freestanding polar orthorhombic (Pmn2_1) HfO₂ (011) slab with 5 cation layers, per 43 Å² surface cell, 1 O replaced with F on the negative polar face and as many F⁻ added to the positive one, axes of the 3.4 × 5.1 × 3.8 Å cell
functional: r2SCAN+rVV10
remark: not checked against measurements; includes the effect of the field from its faces' net charge; it may have no barrier to the lower form; only metastable
surface excess stress per side of the slab, parallel to the 6.81 Å cell axis (negative if compressive): 3.49 N/m
excess in-plane normal force per unit width per face perpendicular to the 6.81 Å cell edge (positive in tension): 2.31 N/m
excess shear stress abs(σ12) per slab surface (axis 1 along the 6.81 Å lattice vector): 0.00 N/m